Crystal & Symmetry & Method & Result \\
\hline
Ca2TaIr3 & P63/mmc & r2SCAN & stiffness matrix element C11 265 GPa; stiffness matrix element C12 91.8 GPa; stiffness matrix element C13 119 GPa; stiffness matrix element C33 264 GPa; stiffness matrix element C44 41.1 GPa \\
MoN₂F₄ & P1̄, No. 2 & r2SCAN+U+rVV10 & stiffness matrix element C45 -0.8 GPa; stiffness matrix element C46 0.0 GPa; stiffness matrix element C56 -1.5 GPa \\